Calculated properties

Task: estimate the DFT-PBEsol result for C5Si (space group P3m1).
Answer: lowest optical phonon at the zone centre (negative if imaginary) 279.2 cm⁻¹, mean electronic relative permittivity 6.948, long-wavelength refractive index (mean over directions) 2.636 and birefringence (extraordinary less ordinary index) -0.022

Task: estimate the DFT-PBEsol result for SnSi2Ge3 (space group C222) (-2% (001) biaxial strain) (remark: doubtful: the gap is so narrow that the bands may be crossed or inverted).
Answer: computed smallest direct gap 0.156 eV

Task: estimate the MACE-MPA-0 (machine-learned potential) result for Ca2CoAg (space group P4/mmm) (+1% (001) biaxial strain).
Answer: volume 23.1 Å³/atom

Q: What does DFT-r2SCAN give for NbW4MoC6 (space group P-6m2) (-3% biaxial strain in the (0001) plane)?
A: The computed band gap is 0.00 eV.

Experimentally, unstrained HfO2 (monoclinic, P21/c) has a band gap of 5.7 eV.
Q: What does HSE06@PBE give for m-HfO2 (under uniaxial strain of -3% in the [100] direction)?
A: The computed band gap is 5.85 eV.

Q: What does DFT-PBE give for In2GaAs3 (space group I-4m2) (remark: without LO-TO splitting)?
A: The highest zone-center phonon is 231 cm-1.

Task: estimate the LAK result for Hf4ZrN5 (space group R-3m) (at 9 GPa).
Answer: density of states within about 0.2 eV of the Fermi level 0.282 states/eV per atom

Q: What does DFT (LDA) give for CdCl2 (space group R-3m) (-0.75% (0001) biaxial strain)?
A: The energy relative to the unstrained cell is 0.581 meV/atom and the mean in-plane stress, positive in tension is -0.533 GPa.